Simulation summary

crystal; space group; case; functional; remark; harmonic mean of the directional hole effective masses [mₑ]
Zr3Hf3N8; Imm2; -; optB88-vdW; doubtful; 0.649
KBiTi2O6; Fm-3m, no. 225; at a pressure of 6 GPa; r²SCAN; doubtful; 1.385
SnPbZr2O6; Pmm2, no. 25; -; GGA-PBEsol; -; 0.523
ZrSnS4; -; sheet, -1% biaxial strain in its plane; GGA-PBE; doubtful: the gap is so narrow that the bands may be inverted; 0.328